Calculated properties

Compound & Space group & System & Theory & Remark & Result \\
\hline
sapphire (alumina) & - & interstitial Pt atom (Pt$_{\mathrm{i}}$), net spin 0 μB at charge +4 and 1 μB at charge +3 & r²SCAN & the same atoms are lower as another defect; an unsure charge correction & ΔQ in the one-dimensional configuration coordinate diagram (+4/+3) 1.60 amu^½ Å; max. atomic displacement, +4/+3 0.20 Å \\
transition state for the gas-phase protolysis reaction Ta(CH$_{3}$)Cl$_{2}$F$_{2}$ + HF → TaCl$_{2}$F$_{3}$ + CH$_{4}$ & - & singlet path & ωB97X-D3(BJ) & - & bond-breaking Ta···C distance 2.29 Å; Mayer bond order (MBO) of the Ta–C bond being broken 0.76; bond-breaking H···F distance 1.07 Å; Mayer bond order (MBO) of the H–F bond being broken 0.59; distance between the Ta and F atoms of the bond being made 2.22 Å; Mayer bond order of the forming Ta-F bond 0.38 \\
wurtzite-phase Al$_{0.67}$Sc$_{0.33}$N(0001) layer between two molybdenum (110) contacts held at the same potential & - & 8 cation planes thick, ordered alloy with zigzag chains of the rarer cation, bcc Mo strained to fit the film, single domain, with Y in place of all the outermost cations at its top interface, polarized toward the top interface & r2SCAN+rVV10 & not checked against measurements; an interface reacted & zero-field out-of-plane polarisation of the structure at the film centre, referenced to the layered hexagonal structure 110.2 μC/cm²; electric displacement field at the center of the film 112.2 μC/cm²; mid-film strain along the film normal, referenced to bulk with identical in-plane lattice constants 0.6 % \\
AlN & P63mc & Ti on Al's site at the perfect basal screw dislocation, Burgers vector 1/3⟨11-20⟩, line along ⟨11-20⟩, core structure: shuffle set, in the middle of a six-membered ring, one defect per 12.4 Å of line & r²SCAN & not checked against measurements & charge transition level ε(+1/0) at the dislocation core, relative to the bulk VBM 2.54 eV; charge transition level ε(0/-1) at the dislocation core, relative to the bulk VBM 3.81 eV; (+1/0) transition level above the bulk valence band maximum for the defect in bulk material 3.24 eV; (0/-1) transition level above the bulk valence band maximum for the defect in bulk material 4.38 eV \\
Rh(acac)(CO)$_{2}$* = Rh(CO)$_{2}$* + acac* on Rh(211) (Si precoverage 4.5 nm⁻²) & - & 1.78 nm² cell, acac: acetylacetonate & harmonic transition-state theory on r2SCAN+rVV10//rev-vdW-DF2 & the same calculation in rev-vdW-DF2 missed its lab check on clean surfaces' barriers; the saddle has no imaginary mode on a rigid slab; an earlier saddle may be higher; the slab's lower magnetic state isn't used; may be too fast, as any rise to the separated fragments isn't counted & log10 of the forward rate constant in s⁻¹ at 200 °C 3.0; log10 of the forward rate constant in s⁻¹ at 300 °C 4.7; log10 of the forward rate constant in s⁻¹ at 400 °C 5.8; log₁₀ of the surface reaction probability per collision from the gas phase at 300 °C 0.0 \\
In-Ga-Zn oxide (amorphous, 1:1:4 metal atomic ratio) & - & O atom (bonded to 1 In and 2 Zn at 1.92 to 2.13 Å), defect-free, quenched sample 6 & HSE06 on r2SCAN geometries & such values missed their lab check; a learned potential made the glass & ¹⁷O C_Q 4.54 MHz \\
wurtzite gallium nitride & P6$_{3}$mc & F-As pair (F$_{\mathrm{i}}$–As$_{\mathrm{N}}$), charge 0, spin 1/2, about Cs symmetry, nucleus: Ga with 4 N at 1.93 to 1.95 Å, 4.5 Å from the atom with the most spin, mean of 2 alike & HSE & this charge is never the stable one & nuclear quadrupole coupling constant (NQCC) of gallium-69 6.59 MHz; asymmetry parameter η 0.61; net unpaired spin inside the atomic Voronoi polyhedron 0.003 electrons; p-projected spin magnetization within the atom's PAW sphere 0.002 electrons; d-orbital spin population in the atom's PAW sphere 0.002 electrons \\
t-ZrO$_{2}$ (space group P42/nmc) co-doped with 3.12% Y and 3.12% Gd on cation sites plus 1.56% compensating V_O per O site & - & stress-free, one quasi-random Zr30YGdO63 cell & DFT-LDA & not checked against measurements & mean high-frequency relative permittivity 5.52 \\
copper (Cu) & Fm$\bar{3}$m & substitutional Sc (Sc$_{\mathrm{Cu}}$) & PBEsol on r2SCAN geometries & not checked against measurements & E$_{sol}$(Sc) vs. bulk Sc -0.19 eV \\
In-Ga-Zn oxide (amorphous, 5:1:3 metal atomic ratio) & - & O atom (bonded to 4 In; to 3 In and 1 Zn without the defect; 3.90 Å from the defect) at an O vacancy (charge +2; the missing O was bonded to 2 In and 2 Zn; nearest metals In at 2.1 Å, Zn at 2.4 Å, In at 2.5 Å, Zn at 2.7 Å and Zn at 2.9 Å) & r²SCAN & not checked against measurements; a learned potential made the glass; includes a lasting rearrangement of the glass; without the cell's charged background, about 0.2 eV higher per unit of positive charge; with the core hole its sign may differ & initial-state contribution to the O 1s binding energy shift from the average over O atoms in the defect-free film -0.17 eV; O 1s binding energy shift in the initial-state approximation, relative to the same atom without the defect 0.11 eV \\
Al$_{7}$BN$_{8}$ & Cm & Pd-on-B substitution (Pd$_{\mathrm{B}}$), an ordered alloy & r²SCAN & the spin is unsure & Pd local moment for q = -2 (PAW sphere) 0.64 μ_B \\
wet-etch step in which aqueous OH⁻ breaks the Ge-Si bond of the SiGe cluster model GeH$_{2}$(SiH$_{3}$)-SiH$_{3}$ & - & no further explicit waters, etchant at 1 mol/L, direct path with no adduct & ωB97M-V/SMD//B3LYP-D4 & this method missed its lab check; no saddle was found, so a constrained structure stands in for it; with so few waters the separated reactants lie too high, so the etchant seems too reactive & relative Gibbs free energy of TS1 (Ge-O bond making, Ge-Si bond breaking, 25 °C, separated reactants = 0) 66.2 kJ/mol \\
bare Mo(110) surface & - & one impact of a neutral 50 eV Ar atom, incident along the normal, aimed at a point 0.1 Å from the middle of the widest gap between the top atoms, on a line that passes 1.56 Å from Mo at the top and 1.72 Å from Mo at the top, slab at 0 K, depths below the host's highest atom, negative above it & r2SCAN molecular dynamics & one trajectory, not a mean & nearest-neighbor distance of the projectile at t = 209 fs 4.50 Å \\
Na interstitial in a-Ni$_{55}$W$_{45}$ & - & relaxed from the largest voids, mean over sites & RPBE on r2SCAN geometries & not checked against measurements; a learned potential made the glass & solution energy with bulk sodium as the reference state 2.79 eV; saddle-point solution energy of the lowest-barrier hop vs. bulk Na 4.46 eV \\
bare Si0.5Ge0.5(100), with buckled dimers (p(2×2)) & - & surface Si atom (bonded to H, Si and 2 Ge; 0.5 Å below the adsorbate-free surface's top heavy atom) beside reacted AsH3 (split into AsH2 (on Si) and H (on Si)), coverage 0.82 per nm² & r2SCAN ΔSCF on r2SCAN+rVV10 geometries & its lab check passed, but had no case like this; one random arrangement of the alloy; other products may be lower & binding energy E$_{b}$ of the silicon 2p3/2 level with respect to the vacuum level of the surface without adsorbates (calibrated to one measured line) 104.34 eV; silicon 2p3/2 core-electron binding energy shift (ΔCEBE) from the same level in the substrate 0.13 eV; initial-state Si 2p3/2 chemical shift referenced to the substrate signal -0.05 eV; final-state (screening) contribution to the Si 2p3/2 binding energy shift from the substrate line 0.18 eV \\
O_i defect in amorphous In-Ga oxide, cation ratio In:Ga = 1:1 & - & at a site where it rests at charge 0 as a peroxide ion, with O bonded to In at 2.26 Å, In at 2.31 Å, In at 2.41 Å, and O bonded to In at 2.16 Å, In at 2.30 Å & HSE & a learned potential made the glass; not checked against measurements, and a related check on crystals missed; a single hole may be bound too weakly; one site in one model; a lower form of another sort isn't counted & defect correlation energy U_eff -0.94 eV \\
monoclinic gallium oxide & - & H-vacancy pair (H$_{\mathrm{i}}$–V$_{\mathrm{Ga}}$), on the Ga site with 4 O neighbours at a mean 1.84 Å, net spin 1 μB at charge -1 and 0 μB at charge -2, in a metastable form at charge -2 & HISS & the host also self-traps holes; such values missed their lab check & spectral width of the emission at T = 0 K (h⁺ capture, initial q = -2) 0.60 eV \\
amorphous In-Ga mixed oxide with a molar In-to-Ga ratio of 1:2 & - & O atom (neighbours Ga at 1.87 Å (which has 4 O), Ga at 1.92 Å (4 O), In at 2.13 Å (4 O); 4.08 Å from the defect) at an O vacancy holding one H (charge 0; as H on metal; the missing O was bonded to 4 In; nearest metals In at 2.0 Å, In at 2.3 Å, In at 2.4 Å, Ga at 3.4 Å and Ga at 3.6 Å) & LAK on r2SCAN geometries & not checked against measurements; a learned potential made the glass; it may ionize in a larger cell; this form is never the stable one in HSE06 & oxygen-17 isotropic hyperfine coupling (HFC) -142 MHz; smallest-magnitude principal value of the ¹⁷O hyperfine tensor -137 MHz; intermediate-magnitude principal component of the oxygen-17 hyperfine interaction -137 MHz; largest-magnitude principal component of the oxygen-17 hyperfine interaction -152 MHz \\
2H-molybdenum disulfide & - & Mg-on-Mo substitution (Mg$_{\mathrm{Mo}}$) & HSE & - & transition level ε(0/−) measured from the VBM 0.18 eV \\
gas-phase dissociative ionization e⁻ + CoCp(CO)(CNMe) → CoCp(CNMe) + CO⁺ + 2 e⁻ & - & CNMe: methyl isocyanide & B2GP-PLYP-D3(BJ)//ωB97X-D3(BJ) & not checked against measurements & minimum energy thermochemically required for the reaction at 0 K 16.38 eV \\
H-adatom-decorated Ni_W in isolated 1L 2H-WSe$_{2}$ & - & - & HSE & the spin is unsure; such sites, shapes and spins missed their lab check & N_↑ − N_↓ (q = -2) 1 μ_B \\
clean Si(100) surface with the p(2×2) buckled-dimer reconstruction & - & one impact of a neutral 50 eV Kr atom, incident along the normal, on a line that passes 1.79 Å from Si at the top and 0.84 Å from Si 1.4 Å below the top, slab at 0 K & RPBE on r2SCAN geometries & not checked against measurements; a longer run might end differently; not converged with the k-mesh; one trajectory, not a mean & energy of the relaxed post-impact slab and all outgoing species at rest, relative to the initial slab plus the isolated projectile 8.22 eV \\
antipolar Pbca phase of ZrO$_{2}$ with Sr substituted on 6.25% of the cation sites and 3.12% of the O sites vacant for charge compensation & - & clamped to the polar phase's (111) plane at +2% biaxial strain, in its own lowest orientation, one quasi-random Zr30Sr2O62 cell & r2SCAN+rVV10 & - & crystal volume per cation-sublattice site 35.09 Å3; σ$_{in}$-plane, mean (+ tensile, − compressive) 6.0 GPa \\
MeOH adsorbed on 4H-SiC(000-1), with one H on each top C atom & - & coverage 1.02 per nm², intact & r2SCAN+rVV10 & - & minimum non-bonding H···H separation, adsorbate to surface 2.05 Å; largest O-H bond length change upon adsorption 0.003 Å; largest C-O bond length change upon adsorption -0.002 Å; largest C-H bond length change upon adsorption 0.002 Å \\